Simulation summary

Task: estimate the PBEsol result for H6 Os1 Th1 (R-3m).
Answer: cell volume per atom 8 Å3/atom

Q: What does HSE03 give for Au1 Cu5 Ga2 (I4/mmm)?
A: The cell volume per atom is 14 Å3/atom.

Task: estimate the r²SCAN+rVV10 result for Hf3 Nb1 S8 (P-3m1).
Answer: cell volume per atom 22 Å3/atom

Q: What does PBEsol give for In1 Mg1 O1 Y2 (P4/mmm)?
A: The cell volume per atom is 21 Å3/atom.